Simulation summary

r2SCAN predicts that Ni3OsIr4 (#115) has a net moment of 0.3 μB per atom. r2SCAN+rVV10 predicts that PbCd(BO3)2 (#148) has a net moment of 0.0 μB per atom. r2SCAN gives Ga2Hf5N6 (P-3m1) a net moment of 0.0 μB per atom. r2SCAN predicts that BaSrPdAg (Pmmn) has a net moment of 0.0 μB per atom. PBE gives α-Al a net moment of 0.0 μB per atom. PBE predicts that LaRh (Pm-3m) has a net moment of 0.0 μB per atom. r2SCAN+rVV10 predicts that Rb2PdF4 (#12) has a net moment of 0.0 μB per atom. r2SCAN predicts that rock salt YSe (#225) has a net moment of 0.0 μB per atom. r2SCAN predicts that YTaON2 (#63) has a net moment of 0.0 μB per atom. r2SCAN gives V6C2N (#162) a net moment of 0.0 μB per atom. r2SCAN predicts that CrAl6 (#63) has a net moment of 0.0 μB per atom. PBE predicts that BaPd2 (P6/mmm) has a net moment of 0.0 μB per atom. r2SCAN gives Ba2Rh3In (#166) a net moment of 0.0 μB per atom. r2SCAN+rVV10 gives Ba3(BO3)As (#194) a net moment of 0.0 μB per atom. PBE predicts that CaLa2Ir3Sn3 (#38) has a net moment of 0.0 μB per atom. r2SCAN predicts that La2NiSb4 (P-4m2) has a net moment of 0.0 μB per atom.